DFT-r2SCAN predicts that FeSeO in P2<sub>1</sub>/c (biaxial ε<sub>∥</sub> = +1.2%, (100) plane) has a volume of 12.2 Å^3/atom.

DFT-PBEsol predicts that In<sub>6</sub>WO<sub>12</sub> (indium tungsten oxide) in R-3 (biaxial ε<sub>∥</sub> = -0.75%, (11-20) plane) has a calculated bandgap energy of 2.08 eV.

rev-vdW-DF2 gives CO<sub>2</sub> in P4<sub>2</sub>/mnm (at a pressure of 2 GPa) (remark: doubtful: the result may have an error that comes from the set-up or the analysis) a lowest zone-center optical phonon frequency (negative if imaginary) of 142.0 1/cm.

GAM gives C10H18Br2N4Te2Sn in P-1 (remark: doubtful) a CBM effective mass of 1.81 m_0.

HSE06+D3 predicts that C<sub>6</sub>H<sub>10</sub>Cl<sub>4</sub>N<sub>4</sub>Sn in P-1 (remark: doubtful: two programs disagree under rVV10) has a b-axis lattice constant of 7.435 angstrom.

SevenNet-0 (machine-learned potential) predicts that Pb<sub>6</sub>S<sub>2</sub>SeTe<sub>3</sub> in C2/m has a bulk elastic modulus of 41 GPa.

DFT-r2SCAN predicts that AgNi<sub>8</sub>In<sub>3</sub> intermetallic in R3m ((10-10) plane strained biaxially by +1.5%, remaining dimensions unchanged) has an average DOS within approximately ±0.4 eV of the Fermi level of 1.086 states/eV per atom, an energy relative to the unstrained structure of 5.911 meV atom⁻¹ and a half-trace of the in-plane stress tensor (compression negative) of 4.641 GPa.

GFN1-xTB (tight binding) predicts that Rh<sub>8</sub>Cu intermetallic in I4/mmm has a bulk elastic modulus of 177 GPa.

DFT-HSE06 gives Ag<sub>2</sub>HfWO<sub>6</sub> (silver hafnium tungsten oxide) in Fm-3m a volume of 12.5 Å^3/atom.

DFT-PBEsol predicts that Sn2NbPbO6 in P4mm has an average DOS within approximately ±0.2 eV of the Fermi level of 0.164 states/eV per atom.

WC gives LaPt<sub>2</sub>Zn<sub>3</sub> intermetallic in P6/mmm (remark: doubtful) an average DOS within approximately ±0.2 eV of the Fermi level of 0.433 states/eV per atom.

DFT-r2SCAN predicts that CoCrF<sub>6</sub> (cobalt chromium fluoride) in R-3 has a length of lattice vector a of 4.897 angstrom, a c of 13.25 angstrom, a crystal density of 4.072 g cm⁻³ and an average distance from each atom to its closest neighbor of 1.885 angstrom.

AM05 predicts that ScHfIn4 in F-43m has an average DOS within approximately ±0.2 eV of the Fermi level of 0.483 states/eV per atom.

DFT-PBEsol gives cubic K2TeBr6 in Fm-3m a CBM effective mass of 0.34 m_0.

AM05 gives Ca<sub>3</sub>ZnO (calcium zinc oxide) in Pm-3m (biaxial ε<sub>∥</sub> = -2%, (110) plane) a volume of 21.1 Å^3/atom.

DFT-PBEsol predicts that IrPt intermetallic in I4<sub>1</sub>/amd has a stiffness matrix element C13 of 254.6 GPa, a stiffness matrix element C33 of 510.9 GPa, a stiffness matrix element C44 of 176.4 GPa, a ν (Hill average) of 0.303, a longitudinal wave speed c<sub>L</sub> in a polycrystal of 4.963 km s⁻¹ and an isotropic aggregate V<sub>S</sub> of 2.640 km s⁻¹.

mTASK predicts that SnF<sub>4</sub> (tin fluoride) in C2/c has a harmonic mean of the directional hole effective masses of 2.002 m_0.

LDA (VWN) predicts that Y2PbSi in Amm2 has an average DOS within approximately ±0.2 eV of the Fermi level of 0.555 states/eV per atom and a mean magnitude of the group velocity on the Fermi surface of 4.289 10⁵ m/s.

PET-OMat-S (machine-learned potential) gives MnVCo<sub>3</sub>Ni<sub>3</sub> intermetallic in Amm2 an enthalpy of formation of -0.11 eV per atom.

vdW-DF-cx predicts that WNi<sub>4</sub>Al intermetallic in F-43m has an average DOS within approximately ±0.2 eV of the Fermi level of 1.107 states/eV per atom and a spin polarisation in the vicinity of the Fermi level of -1.31 %.

DFT (LDA) gives HfFe<sub>2</sub>Al intermetallic in Fm-3m (+2% [110] uniaxial strain) an average DOS within approximately ±0.2 eV of the Fermi level of 1.169 states/eV per atom and a mean magnitude of the group velocity on the Fermi surface of 2.044 10⁵ m/s.

M06-HF predicts that LaGaTeSe in Pm has a calculated direct band gap of 5.312 eV.

DFT-r2SCAN gives V8Cr in I4/mmm (on the lattice of Ti8Cr) an average distance from each atom to its closest neighbor of 2.721 angstrom and an avg. NN distance at the V site (14 neighbors) of 2.975 angstrom.

DFT-PBEsol predicts that Sc<sub>2</sub>TiZnN (scandium titanium zinc nitride) in P4/mmm has a volume of 15.3 Å^3/atom.